Computed values

Formula & Symmetry & Method & Enthalpy of formation [eV per atom] \\
\hline
orthorhombic Rb$_{3}$AgGe$_{4}$ & Pmmn, #59 & DFT-r2SCAN & -0.2 \\
tetragonal ScMgHf$_{2}$N & P4/mmm, #123 & DFT-r2SCAN & -0.8 \\
monoclinic Ce$_{4}$B$_{4}$I$_{5}$ & C2/m, #12 & r2SCAN+rVV10 & -1.2 \\
ordered Cs₀.₅Rb₀.₅SbSe₂ & C2, monoclinic & r2SCAN+rVV10 & -0.8 \\
tetragonal Sr$_{3}$EuCl$_{8}$ & I4/mmm, #139 & r2SCAN+rVV10 & -2.9 \\
monoclinic Rh$_{3}$Zn$_{7}$ & C2/m, #12 & DFT-r2SCAN & -0.4 \\
Ti3CoNi2 & P4/mmm & DFT-r2SCAN & -0.4 \\
trigonal Li$_{2}$TiN$_{2}$ & P-3m1, #164 & DFT-r2SCAN & -1.2 \\
tetragonal NbW$_{3}$ & P4/mmm, #123 & DFT-r2SCAN & -0.1 \\
PtZnIn & F-43m & DFT-r2SCAN & -0.5 \\
TiTaNb3 & C2/m & DFT-r2SCAN & 0.0 \\
rhombohedral Ni$_{3}$PdO$_{6}$ & R3, #146 & r2SCAN+U & -0.9 \\
orthorhombic CsFeF$_{4}$ & Pmma, #51 & r2SCAN+U & -2.8 \\
monoclinic LiMgHgF$_{6}$ & C2/c, #15 & DFT-r2SCAN & -2.5 \\
monoclinic Li$_{3}$Dy$_{2}$ErS$_{6}$ & C2/m, #12 & DFT-r2SCAN & -2.1 \\
cubic Ti$_{3}$CuAl$_{2}$C & Fd-3m, #227 & DFT-r2SCAN & -0.6 \\